Calculated properties

At the ωB97M-V//ωB97X-D3(BJ) level, gaseous Si(iPr)F2 (name: difluoro(isopropyl)silicon) shows a cation relaxation energy (E_relaxed − E_neutral geometry) of -1.14 eV and an anion relaxation energy (E_relaxed − E_neutral geometry) of -0.63 eV.
At the hybrid DFT (HSE06) level, interstitial H near the interface of amorphous HfO2 on amorphous InGaZn4O7 (3.4 Å into the amorphous InGaZn4O7 from interface 1, bonded to 1 O at charge +1, bonded to 2 Zn at charge -1) (remark: one site in one model; a charge may be bound only by the small cell; this method missed its lab check) shows an isotropic hyperfine coupling constant A_iso of the 1H nucleus with the most spin density, charge state 0 of 1074.9 MHz.
According to HISS, a regular Si-Si bond near the interface of SiO2 on Si(001) (0.2 Å into the amorphous SiO2 from interface 2, total charge 0, reaction: Si-Si + HF → Si-F + H-Si) (remark: one path at one site in one model; not checked against measurements) has an energy difference between final and initial states, E_f − Ei of -1.23 eV.
According to r2SCAN+rVV10, the band of the C-C stretch of CH bonded to two C and Hf (mixed with the bend of CH bonded to two C and Hf; the highest in wavenumber of 3 such; one mode per cell) at the reacting site after the step N-H* + Hf(MeCp)2Me(OMe) → N-Hf(MeCp)2(OMe)* + CH4 on NH2/NH-terminated β-Si3N4(0001) (6.0 NH2 nm⁻², 6.0 NH nm⁻²) (A_cell = 1.5 nm²) (remark: the product may have lower forms) has an average interatomic distance in the bonds that stretch of 1.414 Å, a Cartesian interatomic force constant along the bond of 28.9 eV/Å² and a proportion of the band due to the named motion of 38 %.
According to PBE0-D3(BJ), gaseous TaCl4(NEtMe) has a shortest Ta-Cl distance, centre to ligand of 2.309 Å, a longest Ta–Cl distance from central atom to ligand of 2.338 Å, a central-atom-to-ligand Ta-N distance of 1.899 Å, a partial charge on the central Ta from IAO population analysis of 1.37 e and a QTAIM atomic charge q(Ta) at the central atom of 2.62 e.
At the PBEsol (partly with r2SCAN force constants) + T-matrix and Boltzmann transport level, an As_O center in zinc monoxide (1×10²⁰ cm⁻³ of defects in the -1 charge state, neglecting phonon-carrier scattering) (remark: the same calculation in r2SCAN missed its lab check on dopants that give free carriers; the longest shear waves are probably too slow) shows an average defect scattering rate of 0.5 THz phonons from mass contrast alone of 0.010 ns⁻¹ and an average defect scattering rate of 1 THz phonons from mass contrast alone of 0.16 ns⁻¹.
At the r2SCAN with HSE06 band edges level, Si on Se's site in zinc-blende ZnSe (F-43m) (remark: may be too deep; a charge may not be stable; the host's gap may be too narrow) shows a trap level Et − Ev (2+/+) of 0.34 eV, a trap depth Ec − Et (2+/+) of 2.08 eV, a trap level Et − Ev (+/0) of 0.49 eV and a trap depth Ec − Et (+/0) of 1.93 eV.
According to DD-PBE0 on HSE06 geometries, a Ti_Si center in 4H-carborundum (4H polytype, charge -1, spin 1/2, on the quasi-cubic site of Si, about C1 symmetry, nucleus: Ti with 4 C at 2.02 to 2.12 Å, part of the defect and with the most spin) (remark: transition-metal guests' couplings missed their lab check; not fully relaxed; sensitive to the k-mesh; much of the isotropic part may be the PAW potential's error; the orbital term is left out, and may be large) has an isotropic hyperfine parameter a for ⁴⁷Ti of 24.9 MHz.